Calculated properties

At the HSE06+SOC level, the junction between Al<sub>x</sub>Ga<sub>1−x</sub>N (x = 0.125) and Al<sub>x</sub>Ga<sub>1−x</sub>N (x = 0.25), coherently strained to (0001)-oriented GaN (remark: this method failed a lab check: barrier for holes) shows a valence-band edge of Al<sub>0.125</sub>Ga<sub>0.875</sub>N above that of Al<sub>0.25</sub>Ga<sub>0.75</sub>N of 0.076 eV.
According to r²SCAN+rVV10, the GeS monolayer/Ta<sub>2</sub>Se interface has an unrelaxed separation energy per unit area of 0.344 J/m^2, a vertical distance between the monolayer and the surface of 3.168 Å, a work function Φ of the contact of 3.809 eV and a vacuum level with the sheet relative to that without it of 0.177 eV.
At the r²SCAN+rVV10 level, the tetragonal FePt(001)/cubic PbSe(100) interface (remark: this method failed a lab check: work of separation) shows a work of separation per unit area of 1.98 J/m^2.
At the r²SCAN+rVV10 level, the tetragonal BaHfN<sub>2</sub>(001)/tetragonal Ba<sub>2</sub>CaWO<sub>6</sub>(001) interface shows a work of separation per unit area of 2.54 J/m^2, a shortest nearest-neighbor distance across the interface of 2.04 Å and an interface dipole Δ of -1.89 eV.
According to r²SCAN+rVV10, the tetragonal PdHg(110)/CaCu5-type ThIr<sub>5</sub>(10-10) interface has a work of separation per unit area of 2.83 J/m^2, a shortest nearest-neighbor distance across the interface of 2.61 Å and a contact potential difference Φ(PdHg) − Φ(ThIr<sub>5</sub>) of 0.98 eV.
According to r²SCAN, LaCu<sub>2</sub>/Ge(111) has an interfacial energy of -1.24 J/m^2.
According to HSE06+SOC, Al0.0625Ga0.9375N/In0.125Al0.5Ga0.375N on GaN(0001) has a conduction-band edge of In<sub>0.125</sub>Al<sub>0.5</sub>Ga<sub>0.375</sub>N above that of Al<sub>0.0625</sub>Ga<sub>0.9375</sub>N of 0.093 eV, a calculated energy gap of Al<sub>0.0625</sub>Ga<sub>0.9375</sub>N of 3.346 eV and a calculated energy gap of In<sub>0.125</sub>Al<sub>0.5</sub>Ga<sub>0.375</sub>N of 3.509 eV.
According to r²SCAN+rVV10, the CuAu-I-type MnPt(110)/orthorhombic Sr<sub>2</sub>PdO<sub>3</sub>(001) interface has a shortest nearest-neighbor distance across the interface of 2.00 Å and an interface dipole Δ of 2.31 eV.
At the r²SCAN+rVV10 level, Immm Ti3B4(001) on P-6m2 WC(10-10) shows a work of separation per unit area of 4.22 J/m^2, a shortest nearest-neighbor distance across the interface of 1.72 Å and a contact potential difference Φ(Ti<sub>3</sub>B<sub>4</sub>) − Φ(WC) of -1.77 eV.
At the r²SCAN+rVV10 level, Pmmn Cu3Al(100) on Pnma GdGaO3(110) (remark: this method failed a lab check: work of separation) shows a work of separation per unit area of 1.66 J/m^2.
At the r²SCAN+rVV10 level, the cubic NbN(100)/cubic BN(100) interface (remark: this method failed a lab check: work of separation) shows a work of separation per unit area of 2.81 J/m^2.
According to r²SCAN+rVV10, the cubic ZnTe(100)/cubic PbTiO<sub>3</sub>(100) interface has a work of separation per unit area of 0.57 J/m^2, a shortest nearest-neighbor distance across the interface of 1.99 Å and an interface dipole Δ of 0.88 eV.
At the r²SCAN+rVV10 level, the cubic TmAu(111)/trigonal SrMg<sub>2</sub>As<sub>2</sub>(0001) interface shows a shortest nearest-neighbor distance across the interface of 2.64 Å and an interface dipole Δ of -0.13 eV.
Measurements on the interface of Ga2O3 with Al2O3 find a valence band offset of 0.86 eV (Al2O3's edge is the higher, film, sputtered Al2O3, type II, XPS) and a conduction band offset of 1.65 eV (Al2O3's edge is the higher, film on (-201) Ga2O3, XPS). At the r²SCAN+rVV10 with dielectric-dependent hybrid r²SCAN band edges level, rhombohedral Ga<sub>2</sub>O<sub>3</sub>(01-12)/rhombohedral Al<sub>2</sub>O<sub>3</sub>(01-12), lattice match 2 (remark: this method missed its lab check) shows a valence-band edge of Ga<sub>2</sub>O<sub>3</sub> above that of Al<sub>2</sub>O<sub>3</sub> of 0.81 eV and a conduction-band edge of Ga<sub>2</sub>O<sub>3</sub> above that of Al<sub>2</sub>O<sub>3</sub> of -3.60 eV.
According to HSE06, interfacial Pt_Ni in NiAl(001)/GaAs(001) (1.56×10¹⁴ per cm²) (remark: a coarse k-mesh; an idealized interface; the same calculation in r2SCAN failed its lab check on Si and Ge) has a Δφ<sub>Bn</sub>, doped minus clean interface of -0.04 eV.
At the r²SCAN+rVV10 with HSE06 band edges level, tetragonal AgInS<sub>2</sub>(110)/NaCl-type KH(110) shows a valence-band edge of AgInS<sub>2</sub> above that of KH of 1.44 eV and a conduction-band edge of AgInS<sub>2</sub> above that of KH of -1.62 eV.
At the r²SCAN+rVV10 level, the hexagonal WC(11-20)/trigonal CaSb<sub>2</sub>O<sub>6</sub>(10-11) interface shows a shortest nearest-neighbor distance across the interface of 1.93 Å and an interface dipole Δ of 0.29 eV.
According to r²SCAN, substitutional Ga on the Si site at the Ti<sub>3</sub>SiC<sub>2</sub>(0001)/4H-SiC(0001) interface (0.76×10¹⁴ per cm²) (remark: the reference site may not be converged; an idealized interface; this method failed its lab check on Si and Ge) has a segregation energy from bulk 4H-SiC of -0.46 eV and a ΔE<sub>seg</sub> (Ti<sub>3</sub>SiC<sub>2</sub> bulk → interface) of 1.02 eV.
According to r²SCAN+rVV10 with HSE06 band edges, P2/c YTaO4(010) on P-3m1 Pr2O2S(0001) (remark: 4f levels left out) has a valence-band edge of YTaO<sub>4</sub> above that of Pr<sub>2</sub>O<sub>2</sub>S of -2.30 eV and a conduction-band edge of YTaO<sub>4</sub> above that of Pr<sub>2</sub>O<sub>2</sub>S of -0.55 eV.
According to r²SCAN, Ti<sub>5</sub>Si<sub>3</sub>/AlN(0001) has an interfacial energy of 1.18 J/m^2.
According to r²SCAN+rVV10, Ir(001) on a CeO<sub>2</sub>(111) substrate has an interface distance d<sub>int</sub> of 1.64 Å.
At the r²SCAN+rVV10 level, Hf(0001) on a TiB(210) substrate shows an interface separation energy of 3.95 J/m^2, an adhesion work (no more than twice the surface energy of the metal) of 3.95 J/m^2, a wetting angle θ of 34 degrees and an interface distance d<sub>int</sub> of 1.93 Å.
According to r²SCAN, TiNi<sub>3</sub>/GaAs(110) has an interfacial energy of 1.09 J/m^2.
At the HSE06 level, Pt_Co at the A-type CoSi<sub>2</sub>(111)/Si(111) interface (1.95×10¹⁴ per cm²) (remark: another sort of site lies lower; the contact is strongly strained; an idealized interface; the same calculation in r2SCAN failed its lab check) shows an energy at the substitutional site in the second Si atomic layer relative to the main interface site of 0.00 eV, a dopant energy on the Co lattice site in the second CoSi<sub>2</sub> atomic layer from the interface, relative to the primary interface site of 0.00 eV and an E(Co site, bulk CoSi<sub>2</sub>) − E(main interface site) of -0.54 eV.